Sc₅Fe(100) (C2/m, #12), 15.3 Å film
functional: HSE06
E_vac − E_F: 3.06 eV

Ti₁₃Ni₂(110) (P-1, #2), 8.3 Å film
functional: vdW-DF2
E_vac − E_F: 3.91 eV

ScCu₂Si(001) (Cmcm, #63), 9.5 Å film
functional: HISS
remark: doubtful
E_vac − E_F: 3.91 eV

Nb₃Pd, (010)-oriented slab, about 9 Å thick ({110} on the underlying cubic axes)
functional: HSE06
E_vac − E_F: 4.30 eV

Ca₄Ga₂Al(10-11) (R-3m, #166), 4.4 Å film
functional: PBEsol
E_vac − E_F: 2.38 eV

La₂Rh₂Pd(100) (Immm, #71), 9.1 Å film
functional: r2SCAN+SOC
E_vac − E_F: 2.97 eV

BaPdAlSi2 (I-4m2), (100) surface, 8.6 Å film
functional: LDA
E_vac − E_F: 3.35 eV

YbRu2Si2, (100) film, about 8 Å thick
functional: r²SCAN
E_vac − E_F: 4.35 eV

Ti₆In₂O(111) (Fm-3m, #225), 9.5 Å film
functional: r2SCAN+rVV10
E_vac − E_F: 4.58 eV

MgLa₂Y(100) (C2/m, #12), 5.2 Å film
functional: HSE06
E_vac − E_F: 2.89 eV

MgScNi, (001)-oriented slab, about 8 Å thick (on the ordered crystal's own axes), with Zn for the outermost Mg
functional: MS-PBEl
E_vac − E_F: 3.46 eV

MgLaNiAl(110) (Cmc2₁, #36), 4.0 Å film
functional: r2SCAN+rVV10
E_vac − E_F: 3.48 eV

MgTiIrGa(110) (F-43m, #216), 19.7 Å film
functional: PBEsol
E_vac − E_F: 4.05 eV

LaIrAs₂, (11-20)-oriented slab, about 10 Å thick (on the ordered crystal's own axes)
functional: BLYP
E_vac − E_F: 3.25 eV

ZrRuRhGa (F-43m), (110) surface, 4.4 Å film
functional: r2SCAN+SOC
E_vac − E_F: 4.13 eV

ZrPtSi2 (Cmcm), (001) surface, 9.8 Å film
functional: r2SCAN+SOC
E_vac − E_F: 4.47 eV

Ti₃Ru₃Ni₂Al₂(010) (Amm2, #38), 4.1 Å film
functional: WC
E_vac − E_F: 4.08 eV

SrPt₂CuGa(100) (I-4m2, #119), 4.2 Å film
functional: r2SCAN+SOC
E_vac − E_F: 3.84 eV

CmAs(001) (Fm-3m, #225), 8.7 Å film
functional: optB86b-vdW+SOC
E_vac − E_F: 3.88 eV

V₆W₅Mo(001) (Immm, #71), 6.4 Å film
functional: r2SCAN+SOC
E_vac − E_F: 4.91 eV

germanium monoxide, As_O in a sheet, 25% As
functional: r2SCAN+SOC
remark: doubtful
E_vac − E_F: 4.05 eV

Au3Sb2 (P-3m1), (0001) surface, 8.2 Å film
functional: PBEsol
remark: doubtful
E_vac − E_F: 4.57 eV

La3FeAu (C2/m), (010) surface, 7.7 Å film
functional: r2SCAN+rVV10
E_vac − E_F: 2.65 eV

TiMn₂Pt₃(010) (Cmmm, #65), 11.8 Å film
functional: r²SCAN
remark: not the ground state; doubtful
E_vac − E_F: 4.47 eV

MnNi₂Al₃(110) (P4/mmm, #123), 4.0 Å film
functional: LDA
E_vac − E_F: 4.67 eV

WCr₃, (110)-oriented slab, about 8 Å thick
functional: HSE06
E_vac − E_F: 4.84 eV

MgSc₂Hf(10-10) (R-3m, #166), 3.7 Å film
functional: LDA
remark: doubtful: a label or description may not fit the structure that was computed
E_vac − E_F: 2.95 eV

Ti₅O₂(001) (C2/c, #15), 10.7 Å film
functional: r2SCAN+rVV10
E_vac − E_F: 3.13 eV

CoPtCuAl5 (P4mm), (110) surface, 4.0 Å film
functional: HSE06
remark: doubtful
E_vac − E_F: 4.45 eV

Y₄Ru₂Ag, (0001)-oriented slab, about 8 Å thick (on the ordered crystal's own axes)
functional: optPBE-vdW
E_vac − E_F: 2.85 eV

TiTa₂(110) (I4/mmm, #139), 11.6 Å film
functional: r²SCAN
E_vac − E_F: 4.73 eV

Mg₂LaZn₂(100) (I4/mmm, #139), 6.5 Å film
functional: rMS-RPBEl
E_vac − E_F: 3.15 eV